First-principles data

r2SCAN meta-GGA gives a neutral K vacancy in KNOF₂ in Pnma (in the potassium-rich limit) a formation energy E_f of 6.80 eV. HSE06 hybrid DFT predicts that a S-on-N substitution in Si₂ON₂ in Cmc2₁ has a (+1/-1) thermodynamic transition level above the valence band edge of 4.60 eV, a (+1/-1) thermodynamic transition level below the conduction band edge of 1.98 eV, a (-1/-2) thermodynamic transition level above the valence band edge of 5.61 eV, a (-1/-2) thermodynamic transition level below the conduction band edge of 0.98 eV, a (-2/-3) thermodynamic transition level above the valence band edge of 5.62 eV and a (-2/-3) thermodynamic transition level below the conduction band edge of 0.97 eV. r2SCAN meta-GGA predicts that a LaRhIrGe₂(1 0 1) slab in P4/nmm (top layer 2 La, then RhGe and, on the other side, top layer RhGe, then IrGe) has an averaged surface energy E_surf of 1.42 J/m2 and a mean tensile surface stress averaged over in-plane directions of 1.3 N/m. r²SCAN+rVV10 with HSE06 band edges gives Te vacancy in Ba2OTe in P4/nmm a number of unpaired spins in charge state +2 of 0.00, a number of unpaired spins in charge state +1 of 1 and a number of unpaired spins in charge state 0 of 0.00.